Calculated properties

Calculations on the reaction phenol → OPh* + H* (by O-H scission) on bare Cu(111) (0.88 nm² cell, gas at 10 Pa) with transition-state theory on optB88-vdW//r2SCAN+rVV10 (remark: r2SCAN+rVV10 missed its lab check on sticking probabilities) yield an Ea(from adsorbed state, 250 °C) in the Arrhenius rate law of 0.80 eV, a log10 of the rate constant from the adsorbed state in s⁻¹ at 250 °C of 4.3, a log10(k_rev/s⁻¹) at 250 °C of 6.7 and a base-10 logarithm of the reactive sticking coefficient, 250 °C of -5.7.
With r2SCAN + Boltzmann transport with electron-phonon scattering, we obtain for Nb2CP in P63/mmc (remark: this method missed its lab check) a ρa(295 K), phonon-limited of 19.0 uOhm cm, a phonon-limited electrical resistivity along c at 295 K of 16.2 uOhm cm, a 295 K lattice-scattering resistivity ρph (harmonic mean over the three principal axes) of 18.0 uOhm cm and a carrier mean free path of the electrons at 295 K, as the ρλ product over the electron-phonon resistivity of 6.90 nm.
With DD-r2SCAN, we obtain for a nitrogen–magnesium defect pair (N_O–Mg_Ti) in anatase TiO2 in #141 (most stable configuration of each charge state) (remark: the pair may not be bound; not checked against measurements) a (0/-3) thermodynamic transition level above the valence band edge of 2.53 eV, a ∂(ε(0/-3) − E_VBM)/∂P of -11 meV/GPa and a d(EC − ET)/dp, 0/-3 level of 10 meV/GPa.
Calculations on the band of the bend of OH bonded to Si (mixed with the Si-O stretch of OH bonded to Si; motion of the slab's own bonds; the higher in wavenumber of 2 such; one mode per cell) at the reacting site before the step O-H* + SiCl4 → O-SiCl3* + HCl on amorphous SiO2 with 4.1 OH/nm² (simulation cell of 1.5 nm²) with r2SCAN+rVV10 (remark: such values missed their lab check in r2SCAN+rVV10; one small patch, and a learned potential made the glass; less sure, as it couples to atoms that were held) yield a wave number (harmonic) of 868 cm⁻¹.